{"formula": "Nb5Ge3", "sg": "I4/mcm", "case": "-4.5% biaxial strain in the (110) plane", "xc": "CHGNet 0.3.0 (machine-learned potential)", "energy difference ΔE with respect to the unstrained lattice [meV/atom]": 35.56, "average in-plane normal stress (+ tensile, − compressive) [GPa]": -8.270}
{"formula": "C", "case": "sheet, -1% biaxial strain in its plane", "xc": "LDA", "energy difference ΔE with respect to the unstrained lattice [meV/atom]": 7.140, "average in-plane stress (tensile positive) [N/m]": -4.517}